An ordered monolayer of the alkyne C14H26 (R-C≡CH → RCC* + ½ H2, R = dodecyl) on bare (111)-oriented aluminum surface (3.63 molecules per square nanometre, with 1 in the computational cell) was studied in rev-vdW-DF2 (remark: this kind of calculation missed its lab check; such changes were mostly too negative; a thicker slab binds a little more weakly), where its change in work function on coating equals -1.20 eV.